1. WMoTeS3 [P3m1]: r2SCAN+rVV10 Fermi-level density of states g(E_F) in the presence of SOC 0.06 per eV per atom
2. Y3Zr3NiTe2 [P-62m]: r²SCAN Fermi-level density of states g(E_F) in the presence of SOC 0.67 per eV per atom